At the r2SCAN level, PdAuCu2Sn2 [Imma] shows an average distance between Au and its 9 nearest neighbours of 2.768 angstrom.